First-principles data

C2N2O6S2 (C2/c) / r²SCAN+D3(BJ) (remark: doubtful) / lattice constant b: 7.857 Å / lattice constant c: 11.62 Å